Fe4Co3Pt (space group Cmmm), +2% uniaxial strain along [010] by EAM (force field) -> energy relative to the unstrained cell 1.350 meV/atom, uniaxial stress, positive in tension 1.873 GPa